DFT results

Mg-decorated Σ7(321)/[-111] STGB in fcc-Ir, on Ir sites, solute coverage 3.62 atoms/nm² / r2SCAN + Landauer transport (remark: this method missed its lab check on pure metals' clean boundaries; the solute changed the boundary's structure; may not be converged) / specific resistance added to the clean boundary's 0.143 fΩ m² / specific resistance 0.898 fΩ m² / mean electron reflection probability 64.3 % / Landauer conductance per area 0.7159 ×10¹⁵ S/m²